Simulation summary

[r2SCAN] ZrRuO4 (Pca21): formation enthalpy = -2.40 eV/atom
[r2SCAN] BeZnP₂ (Pca2₁, no. 29): formation enthalpy = -0.22 eV/atom